Ir2 Ni1 Si2 in #164, keeping the RuIr₂Si₂ lattice / DFT-LDA / density of states N(E) averaged over approximately E_F ± 0.2 eV 0.560 states/eV per atom